First-principles data

compound & space group & case & method & volume [Å3/atom] \\
\hline
PtTiSi & No. 216 & at p = 8 GPa & SCAN+rVV10 & 15.8 \\
Mo$_{3}$CrZrTa & No. 160 & - & PET-OMat-S (machine-learned potential) & 16.9 \\
Ga$_{6}$PAs$_{5}$ & No. 156 & - & r²SCAN & 22.3 \\
SrBaSSe & R3m & - & r²SCAN & 32.0 \\